Computed values

Calculations on Au2HgGeTe4 (I-42m) (+1% uniaxial strain along [100]) with PBEsol (remark: without LO-TO splitting) yield an ω_max(Γ) of 201 cm-1.
With MACE-MPA-0 (machine-learned potential), we obtain for Nb2Al (I4/mmm, no. 139) (remark: without LO-TO splitting) an ω_max(Γ) of 272 cm-1.
Calculations on Ti4GeSi (I422, no. 97) with PBEsol (remark: without LO-TO splitting) yield an ω_max(Γ) of 414 cm-1.
With PBEsol, we obtain for Si4GeSn3 (P2, no. 3) (remark: without LO-TO splitting) an ω_max(Γ) of 417 cm-1.
With GFN1-xTB (tight binding), we obtain for nickel disilicide (Fm-3m, no. 225) (biaxially strained by +2% in the (001) plane, cell otherwise fixed) (remark: without LO-TO splitting) an ω_max(Γ) of 169 cm-1.
With HSE06, we obtain for SnHg4Se5 (I-4, no. 82) (at the lattice parameters of SnCd4Se5) (remark: without LO-TO splitting) an ω_max(Γ) of 170 cm-1.
Calculations on cobalt mononitride (F-43m, no. 216) with BEEF-vdW (remark: without LO-TO splitting) yield an ω_max(Γ) of 584 cm-1.
With PET-OMat-S (machine-learned potential), we obtain for VCu2 (Immm, no. 71) (remark: without LO-TO splitting) an ω_max(Γ) of 263 cm-1.
Calculations on Ta6Cd3Ag (Amm2, no. 38) with r²SCAN (remark: without LO-TO splitting) yield an ω_max(Γ) of 190 cm-1.
Calculations on In2Ga3NAs4 (R3m, no. 160) with PBEsol (remark: without LO-TO splitting) yield an ω_max(Γ) of 564 cm-1.
Calculations on Li5PS (P4/mmm, no. 123) with PET-MAD-S 1.6+D3(BJ) (machine-learned potential) (remark: without LO-TO splitting) yield an ω_max(Γ) of 506 cm-1.
With r²SCAN, we obtain for VPSe (Immm, no. 71) (remark: doubtful; without LO-TO splitting) an ω_max(Γ) of 384 cm-1.
With rVV10, we obtain for bromine chloride (Cmcm, no. 63) (biaxially strained by +1% in the (100) plane, cell otherwise fixed) (remark: doubtful: it relaxed to a cell whose proportions differ from the given one's by over 8%; without LO-TO splitting) an ω_max(Γ) of 256 cm-1.
Calculations on CsAuS2 (P4/mbm) with r²SCAN (remark: without LO-TO splitting) yield an ω_max(Γ) of 331 cm-1.
Calculations on MgHgS2 (R-3m, no. 166) with PBEsol (remark: without LO-TO splitting) yield an ω_max(Γ) of 382 cm-1.
Calculations on PdPtNi2GeSi (P4mm, no. 99) with HSE06 (remark: without LO-TO splitting) yield an ω_max(Γ) of 415 cm-1.